DFT results

Cu3AsS4 (Pmn21), Ir substituting for As, 1 in 4 by DFT (PBEsol) => ΔE_sub 0.32 eV
D019 MoIr3, Pd-on-Ir substitution, on 1 of 18 sublattice sites by hybrid DFT (HSE06) => ΔE_sub 0.88 eV
wurtzite CdTe (P63mc), Se substituting for Cd, 1 in 18 by DFT (PBEsol) => ΔE_sub 2.03 eV
Nb6NiAu (Pm-3), Pt substituting for Ni, 1 in 4 by AM05 (remark: doubtful: it includes the strain energy of another functional's geometry) => ΔE_sub -1.56 eV
Cd1 S3 Zn2 (Imm2), In-on-Cd substitution, on 1 of 5 sublattice sites by DFT-LDA (remark: doubtful: it includes the strain energy of another functional's geometry) => ΔE_sub 1.20 eV
Al2 Pd1 (Fm-3m), Ru-on-Al substitution, on 1 of 32 sublattice sites by DFT-LDA (remark: doubtful: it includes the strain energy of another functional's geometry) => ΔE_sub 2.37 eV
wurtz-stannite Cu2FeSiS4, Ga-on-Si substitution, on 1 of 4 sublattice sites by DFT (PBEsol) => ΔE_sub -0.01 eV
CuPN2 (I-42d), Nb substituting for Cu, 1 in 10 by AM05 (remark: doubtful: it includes the strain energy of another functional's geometry) => ΔE_sub 3.37 eV
Ga3N2P (P3m1), In substituting for Ga (next to 1 N), 1 in 12 by hybrid DFT (HSE06) => ΔE_sub 1.88 eV
In2 O6 Sn1 Zn1 (R3), Bi-on-Sn substitution, on 1 of 7 sublattice sites by r²SCAN+rVV10 (remark: doubtful: it includes the strain energy of another functional's geometry) => ΔE_sub 3.04 eV
Sr5Mg (R32), Zr substituting for Sr (next to 3 Mg and 9 Sr), 1 in 20 by PET-OMat-S (machine-learned potential) => ΔE_sub 1.94 eV
IrPtNi4Al6 (P1), Ge substituting for Al (site 4 of 6), 1 in 18 by r²SCAN+SOC (remark: doubtful: it includes the strain energy of another functional's geometry) => ΔE_sub 1.73 eV
Mo2 N4 Ti1 V1 (P-6m2), C-on-N substitution (next to 3 Mo and 3 V), on 1 of 16 sublattice sites by r²SCAN+SOC => ΔE_sub 1.42 eV
Cr4 Hf1 Nb1 (F-43m), vanadium-on-Cr substitution, on 1 of 16 sublattice sites by DFT (PBEsol) => ΔE_sub -0.17 eV
La5 Pb3 S1 (P6_3/mcm), Bi-on-Pb substitution, on 1 of 12 sublattice sites by hybrid DFT (HSE06) => ΔE_sub -0.69 eV
Al2 Ga1 P2 Sb1 (Imm2), Bi-on-Sb substitution, on 1 of 5 sublattice sites by AM05 (remark: doubtful: it includes the strain energy of another functional's geometry) => ΔE_sub 0.64 eV